DFT results

rock salt strontium telluride by GGA-PBEsol -> longitudinal sound speed in the polycrystalline material 3.622 km/s, speed of sound (shear waves, polycrystal) 2.101 km/s, θ_D from elastic constants 209.8 K
zinc tungstate in P2/c, #13, (001) slab, 7.5 Å thick by GGA-PBE -> calculated smallest direct gap 2.973 eV
Sn2GeSiO8 in Cmm2, #35, neutral interstitial oxygen (O_i), supercell size: 24 atoms by PBE0@PBE -> calculated maximum gap around the Fermi energy 4.335 eV, calculated energy gap between occupied and unoccupied states 4.335 eV
zinc blende indium phosphide, neutral interstitial phosphorus (P_i), 32-atom simulation cell, P-rich chemical potentials by SevenNet-l3i5+D3(BJ) (machine-learned potential) -> defect formation energy 2.38 eV
KCO2 in Pbam, #55, (010) slab, 5.5 Å thick by GGA-PBEsol -> calculated bandgap energy 0.00 eV
intermetallic ScTaAl2 in Pmn2_1, #31, (100) slab, 3.8 Å thick by BLYP -> calculated bandgap energy 0.00 eV
CoFe, (001) film, about 8 Å thick ({110} on the underlying cubic axes), with Ru for the outermost Fe by GGA-PBEsol -> near-Fermi-level density of states (DOS, window half-width ≈ 0.2 eV) 1.078 states/eV per atom, near-E_F spin polarization -32.47 %, maximum local spin moment 2.704 Bohr magnetons
CsCl-type cobalt aluminide, (110) slab, 4.0 Å thick by MEAM (force field) -> E_surf 1.53 J/m2